Ga2TeSe [P3m1, no. 156], at 8 gigapascals | PBE+D3(BJ) | lattice constant a: 3.764 Å | lattice constant c: 30.17 Å | density: 6.207 g/cm³ | mean distance to the nearest neighbour: 2.440 Å | shortest distance from Ga to its first shell of neighbours: 2.356 Å | longest distance from Ga to its first shell of neighbours: 2.573 Å